Simulation summary

HSE06 + Boltzmann transport with a constant mean free path run on AlLu (Pbcm), r2SCAN cell and atomic positions, with b > a > c (remark: not checked against measurements) finished: transverse orbital magnetoresistance ratio averaged over three axes for field times mean free path of 100 T nm = 4.0 %, transverse orbital magnetoresistance ratio averaged over three axes for field times mean free path of 1000 T nm = 93 %, orbital contribution to the longitudinal magnetoresistance at Bλ = 100 T nm, averaged over x, y and z = 1.5 %, orbital contribution to the longitudinal magnetoresistance at Bλ = 1000 T nm, averaged over x, y and z = 19 %
HSE06 + Boltzmann transport with a constant mean free path run on PdBi (P63/mmc), r2SCAN structure (remark: not checked against measurements) finished: transverse orbital magnetoresistance ratio averaged over three axes for field times mean free path of 100 T nm = 0.84 %, transverse orbital magnetoresistance ratio averaged over three axes for field times mean free path of 1000 T nm = 26 %, orbital contribution to the longitudinal magnetoresistance at Bλ = 100 T nm, averaged over x, y and z = 0.40 %, orbital contribution to the longitudinal magnetoresistance at Bλ = 1000 T nm, averaged over x, y and z = 12 %
LAK + Boltzmann transport with a constant mean free path run on fcc H₂Nb, at the r2SCAN equilibrium geometry (remark: not checked against measurements) finished: transverse orbital magnetoresistance ratio averaged over three axes for field times mean free path of 100 T nm = 0.44 %, transverse orbital magnetoresistance ratio averaged over three axes for field times mean free path of 1000 T nm = 14 %, orbital contribution to the longitudinal magnetoresistance at Bλ = 100 T nm, averaged over x, y and z = 0.11 %, orbital contribution to the longitudinal magnetoresistance at Bλ = 1000 T nm, averaged over x, y and z = 3.5 %
r2SCAN + Boltzmann transport with a constant mean free path run on Ga₃RuY (Pm3̄m), at the r2SCAN equilibrium geometry (remark: not checked against measurements) finished: transverse orbital magnetoresistance ratio averaged over three axes for field times mean free path of 100 T nm = 2.3 %, transverse orbital magnetoresistance ratio averaged over three axes for field times mean free path of 1000 T nm = 48 %, orbital contribution to the longitudinal magnetoresistance at Bλ = 100 T nm, averaged over x, y and z = 0.86 %, orbital contribution to the longitudinal magnetoresistance at Bλ = 1000 T nm, averaged over x, y and z = 12 %
r2SCAN + Boltzmann transport with a constant mean free path run on Ru₉Sb₈Zn₇ (Fm3̄m), at the r2SCAN equilibrium geometry (remark: not checked against measurements) finished: transverse orbital magnetoresistance ratio averaged over three axes for field times mean free path of 100 T nm = 2.1 %, transverse orbital magnetoresistance ratio averaged over three axes for field times mean free path of 1000 T nm = 72 %, orbital contribution to the longitudinal magnetoresistance at Bλ = 100 T nm, averaged over x, y and z = 1.5 %, orbital contribution to the longitudinal magnetoresistance at Bλ = 1000 T nm, averaged over x, y and z = 33 %
r2SCAN + Boltzmann transport with a constant mean free path run on Nb₅Te₄ (I4/m), at the r2SCAN equilibrium geometry (remark: not checked against measurements) finished: transverse orbital magnetoresistance ratio averaged over three axes for field times mean free path of 100 T nm = 1.9 %, transverse orbital magnetoresistance ratio averaged over three axes for field times mean free path of 1000 T nm = 58 %, orbital contribution to the longitudinal magnetoresistance at Bλ = 100 T nm, averaged over x, y and z = 1.0 %, orbital contribution to the longitudinal magnetoresistance at Bλ = 1000 T nm, averaged over x, y and z = 23 %
r2SCAN + SOC + Boltzmann transport with a constant mean free path run on Ag₃Ca₅ (I4/mcm), at the r2SCAN equilibrium geometry (remark: not checked against measurements) finished: transverse orbital magnetoresistance ratio averaged over three axes for field times mean free path of 100 T nm = 7.4 %, transverse orbital magnetoresistance ratio averaged over three axes for field times mean free path of 1000 T nm = 130 %, orbital contribution to the longitudinal magnetoresistance at Bλ = 100 T nm, averaged over x, y and z = 4.5 %, orbital contribution to the longitudinal magnetoresistance at Bλ = 1000 T nm, averaged over x, y and z = 52 %
r2SCAN + Boltzmann transport with a constant mean free path run on LuPt2B (P6222), r2SCAN structure (remark: not checked against measurements) finished: transverse orbital magnetoresistance ratio averaged over three axes for field times mean free path of 100 T nm = 2.7 %, transverse orbital magnetoresistance ratio averaged over three axes for field times mean free path of 1000 T nm = 100 %, orbital contribution to the longitudinal magnetoresistance at Bλ = 100 T nm, averaged over x, y and z = 0.92 %, orbital contribution to the longitudinal magnetoresistance at Bλ = 1000 T nm, averaged over x, y and z = 17 %
r2SCAN + Boltzmann transport with a constant mean free path run on α-MoSi₂, at the r2SCAN equilibrium geometry (remark: not checked against measurements) finished: transverse orbital magnetoresistance ratio averaged over three axes for field times mean free path of 100 T nm = 0.47 %, transverse orbital magnetoresistance ratio averaged over three axes for field times mean free path of 1000 T nm = 29 %, orbital contribution to the longitudinal magnetoresistance at Bλ = 100 T nm, averaged over x, y and z = 0.010 %, orbital contribution to the longitudinal magnetoresistance at Bλ = 1000 T nm, averaged over x, y and z = 0.40 %
LAK + Boltzmann transport with a constant mean free path run on MoSi2-type Ti2Pd (I4/mmm), r2SCAN structure (remark: not checked against measurements) finished: transverse orbital magnetoresistance ratio averaged over three axes for field times mean free path of 100 T nm = 0.52 %, transverse orbital magnetoresistance ratio averaged over three axes for field times mean free path of 1000 T nm = 19 %, orbital contribution to the longitudinal magnetoresistance at Bλ = 100 T nm, averaged over x, y and z = 0.29 %, orbital contribution to the longitudinal magnetoresistance at Bλ = 1000 T nm, averaged over x, y and z = 9.9 %
r2SCAN + Boltzmann transport with a constant mean free path run on YNiGe (Pnma), r2SCAN structure, axes b < a < c (remark: not checked against measurements) finished: transverse orbital magnetoresistance ratio averaged over three axes for field times mean free path of 100 T nm = 2.3 %, transverse orbital magnetoresistance ratio averaged over three axes for field times mean free path of 1000 T nm = 47 %, orbital contribution to the longitudinal magnetoresistance at Bλ = 100 T nm, averaged over x, y and z = 1.3 %, orbital contribution to the longitudinal magnetoresistance at Bλ = 1000 T nm, averaged over x, y and z = 23 %
PBEsol + Boltzmann transport with a constant mean free path run on OsTaTe₄ (Pmn2₁), r2SCAN-relaxed structure, a < b < c (remark: not checked against measurements; without dispersion, so weakly bound layers or chains may lie too far apart) finished: transverse orbital magnetoresistance ratio averaged over three axes for field times mean free path of 100 T nm = 2.2 %, transverse orbital magnetoresistance ratio averaged over three axes for field times mean free path of 1000 T nm = 95 %, orbital contribution to the longitudinal magnetoresistance at Bλ = 100 T nm, averaged over x, y and z = 0.59 %, orbital contribution to the longitudinal magnetoresistance at Bλ = 1000 T nm, averaged over x, y and z = 12 %
r2SCAN + Boltzmann transport with a constant mean free path run on ZrBi (Cmcm), r2SCAN structure, axes a < b < c (remark: not checked against measurements) finished: transverse orbital magnetoresistance ratio averaged over three axes for field times mean free path of 100 T nm = 1.2 %, transverse orbital magnetoresistance ratio averaged over three axes for field times mean free path of 1000 T nm = 33 %, orbital contribution to the longitudinal magnetoresistance at Bλ = 100 T nm, averaged over x, y and z = 0.40 %, orbital contribution to the longitudinal magnetoresistance at Bλ = 1000 T nm, averaged over x, y and z = 8.2 %
PBEsol + Boltzmann transport with a constant mean free path run on Sc3RuC4 (Immm), r2SCAN structure, axes a < b < c (remark: not checked against measurements; the lattice has imaginary phonons at 295 K in one or more functionals) finished: transverse orbital magnetoresistance ratio averaged over three axes for field times mean free path of 100 T nm = 2.1 %, transverse orbital magnetoresistance ratio averaged over three axes for field times mean free path of 1000 T nm = 50 %, orbital contribution to the longitudinal magnetoresistance at Bλ = 100 T nm, averaged over x, y and z = 0.88 %, orbital contribution to the longitudinal magnetoresistance at Bλ = 1000 T nm, averaged over x, y and z = 12 %
HSE06 + Boltzmann transport with a constant mean free path run on PTi₂ (P6̄2m), at the r2SCAN equilibrium geometry (remark: not checked against measurements) finished: transverse orbital magnetoresistance ratio averaged over three axes for field times mean free path of 100 T nm = 1.9 %, transverse orbital magnetoresistance ratio averaged over three axes for field times mean free path of 1000 T nm = 47 %, orbital contribution to the longitudinal magnetoresistance at Bλ = 100 T nm, averaged over x, y and z = 0.85 %, orbital contribution to the longitudinal magnetoresistance at Bλ = 1000 T nm, averaged over x, y and z = 14 %
PBEsol + Boltzmann transport with a constant mean free path run on Sr3Al2Ge2 (Immm), r2SCAN structure, axes a < b < c (remark: not checked against measurements) finished: transverse orbital magnetoresistance ratio averaged over three axes for field times mean free path of 100 T nm = 0.75 %, transverse orbital magnetoresistance ratio averaged over three axes for field times mean free path of 1000 T nm = 31 %, orbital contribution to the longitudinal magnetoresistance at Bλ = 100 T nm, averaged over x, y and z = 0.21 %, orbital contribution to the longitudinal magnetoresistance at Bλ = 1000 T nm, averaged over x, y and z = 7.2 %